First-principles data

Ni3IrAs4S4 (space group P1, no. 1) / OFR2 / formation energy from the elements: -0.4 eV atom⁻¹
CsIn2Te4 (space group P-1, no. 2) / r2SCAN+rVV10 / bulk modulus B_0: 14 GPa
Mg2HgS3 (space group Cmc21, no. 36), phosphorus incorporated on the sulfur sublattice / the study of a defect (r2SCAN+rVV10, along one configuration coordinate) / room-temperature linewidth of the acceptor emission band: 0.41 eV / defect electron-phonon coupling strength (Huang-Rhys S): 15.4
Hf3Ni7 (space group P-1, no. 2) / r²SCAN / bulk modulus B_0: 189 GPa